Calculated properties

Crystal; Space group; Case; Functional; Result
α-quartz silica; P3221; (Zr_{Si} + Sn_{Si}) complex, charge +1, spin 1/2, about C1 symmetry, nucleus: Si with 4 O at 1.60 to 1.61 Å, 3.38 Å from the atom with the most spin; PBEsol on HSE06 geometries; net spin on the atom (in its Voronoi cell) 0.000 electrons
the transition state of the gas-phase insertion SiH(CH3)3 + SiF2 → CH3Si(CH3)2SiHF2; -; singlet path; ωB97X-D3(BJ); "Si-H distance (breaking bond) 1.79 Å; Si-H Mayer bond order (breaking bond) 0.37; Si-Si distance (forming bond) 2.39 Å; Si-Si Mayer bond order (forming bond) 0.80; Si-H distance (forming bond) 1.69 Å; Si-H Mayer bond order (forming bond) 0.55"